Computed values

Within BEEF-vdW, Mo4InB2P [P-6m2] is found to have a V/N of 14.1 Å3/atom.